With DFT-r2SCAN, we obtain for MgBeSe2 in Cm a formation energy of -1.15 eV per atom.